Computed values

- FeScSi [P4/nmm]: DFT-PBEsol near-Fermi-level density of states (DOS, window half-width ≈ 0.2 eV) 0.881 states/eV per atom, arithmetic mean of the Voigt and Reuss shear moduli 63.49 GPa, Hill Young's modulus EH 162.7 GPa, C11 220.8 GPa, C12 68.75 GPa, C13 88.97 GPa
- Cu2PSe4 [I-42m], substitutional S on the Se site, 1-in-20 replacement: PET-MAD-S 1.6 (machine-learned potential) substitutional energy -0.3 eV